Calculated properties

Calculations on the aqueous cleavage of the Zr-O bond of ZrF3-OSi(OH)3 (a cluster model of a silicate of Zr) by HF with H3O⁺ (3 further explicit waters, etchant at 1 mol/L, its parts already together, a path on which the metal first binds the new group) with ωB97M-V/SMD//B3LYP-D4 (remark: this method missed its lab check; includes the metal's uptake of water; the metal may hold too few waters; forms with a further bridge, which can be much lower, were left out) yield a ΔG‡ of TS4 (Zr–O bond scission) measured from the separated reactants at 25 °C of -58.0 kJ mol⁻¹ and a ΔG of the product complex vs. separated reactants (25 °C) of -73.5 kJ mol⁻¹.

With ωB97M-V/SMD//B3LYP-D4, we obtain for Si-O bond breaking by HF(aq) in SiO2 modeled as a Si(OH)F2-OSiH3 cluster (1 extra explicit H2O, 1 M etchant, associative mechanism) (remark: this method missed its lab check; a structure keeps a stray imaginary mode) a ΔG‡ of TS4 (Si–O bond scission) measured from the separated reactants at 25 °C of 27.6 kJ mol⁻¹.

Calculations on the aqueous cleavage of the Si-P bond of SiH2(OH)-PH2 (a cluster model of phosphorus-doped silicon) by HF with H3O⁺ (3 extra explicit H2O, [preassociated etchant] = 1 M, associative mechanism) with ωB97M-V/C-PCM//B3LYP-D4 (remark: this method missed its lab check) yield a Gibbs energy of the fourth transition state relative to the separated reactants (Si-P breaks, Si-O breaks and H transfer, 25 °C) of -23.4 kJ/mol and a ΔG of the product complex vs. separated reactants (25 °C) of -77.4 kJ mol⁻¹.

Calculations on the aqueous reaction of HF with SiF3–NHSiH3 (a molecular model of silicon nitride) to cleave the Si–N linkage (1 extra explicit H2O, 1 M etchant, associative mechanism) with LC-ωPBE-D3(BJ)/SMD//B3LYP-D4 (remark: this method missed its lab check; no saddle was found, so a constrained structure stands in for it) yield a ΔG‡ of TS4 (Si–N bond scission) measured from the separated reactants at 25 °C of 13.7 kJ mol⁻¹.

With PBE0-D3(BJ)/SMD//B3LYP-D4, we obtain for Si–N bond cleavage by aqueous H2F3⁻ in the silicon nitride cluster model Si(NHSiH3)(NH2)2-NHSiH3 (3 additional explicit water molecules, 1 M etchant, associative mechanism) (remark: this method missed its lab check; in ωB97M-V/SMD it lies below a neighboring minimum, so is no barrier from that side) a ΔG_TS4 relative to the sum of the isolated reactants (H transfer, T = 25 °C) of -33.2 kJ mol⁻¹.

Calculations on Si-N cleavage by F⁻(aq) + NH4⁺(aq) in Si(NHSiH3)2(NH2)-NHSiH3 (SiN cluster model) (3 extra explicit H2O, [preassociated etchant] = 1 M, associative mechanism) with ωB97M-V/C-PCM//B3LYP-D4 (remark: this method missed its lab check) yield a ΔG‡ of TS4 (Si–N bond scission) measured from the separated reactants at 25 °C of 30.3 kJ mol⁻¹ and a ΔG of the product complex vs. separated reactants (25 °C) of -37.9 kJ mol⁻¹.

With LC-ωPBE-D3(BJ)/SMD//B3LYP-D4, we obtain for Si-Si bond cleavage in SiF3-SiH2PH2 by HF2⁻ in aqueous solution (P-doped Si cluster model) (3 additional explicit water molecules, 1 M etchant, associative mechanism) (remark: this method missed its lab check; in ωB97M-V/SMD it lies below a neighboring minimum, so is no barrier from that side) a free energy of TS4 (2 hydrogen transfers) relative to the isolated reactants at 25 °C of 34.4 kJ mol⁻¹.

With r²SCAN-D4/SMD//B3LYP-D4, we obtain for the aqueous cleavage of the B-O bond of B(OH)F-OSi(OH)3 (a cluster model of borosilicate glass) by water (helped by H3PO4) (3 further explicit waters, etchant at 1 mol/L, associative path) (remark: this method missed its lab check; no saddle was found, so a constrained structure stands in for it) a ΔG‡ of TS4 (B–O bond scission) measured from the separated reactants at 25 °C of 32.2 kJ mol⁻¹.

Calculations on Si-N bond breaking by HF(aq) in SiCN modeled as a SiF3-NHSi(CH3)3 cluster (3 additional explicit water molecules, 1 M etchant, associative mechanism) with ωB97M-V/C-PCM//B3LYP-D4 (remark: this method missed its lab check) yield a relative Gibbs free energy of transition state 4 at 25 °C (Si–N bond cleavage and H transfer, separated reactants = 0) of 29.4 kJ mol⁻¹ and a ΔG of the product complex vs. separated reactants (25 °C) of -75.0 kJ mol⁻¹.

Calculations on the H3O⁺-promoted hydrolysis of the Si–N bond of the Si3N4 model cluster SiF3-NHSiF3 in water (3 additional explicit water molecules, 1 M etchant, associative mechanism) with r²SCAN-D4/SMD//B3LYP-D4 (remark: this method missed its lab check; probably too high, as the hydronium must stay beside the bond) yield a ΔG‡ of TS4 (Si–N bond scission) measured from the separated reactants at 25 °C of 22.9 kJ mol⁻¹ and a ΔG of the product complex vs. separated reactants (25 °C) of 1.5 kJ mol⁻¹.